[HSE06 hybrid DFT] β-Si₃N₄ [P6₃/m], Si antisite on the N site, charge +2, spin 1/2, on the N site with 3 Si at a mean 1.73 Å, about C1 symmetry, nucleus: N with 3 Si at 1.68 to 1.75 Å, 3.03 Å from the atom with the most spin: smallest-magnitude principal value of the ¹⁴N hyperfine tensor = 12.5 MHz, ¹⁴N A-tensor eigenvalue of intermediate magnitude = 12.8 MHz, ¹⁴N HFC tensor principal value of greatest magnitude = 28.1 MHz, core spin-polarisation contribution to the ¹⁴N Fermi contact term = -4.91 MHz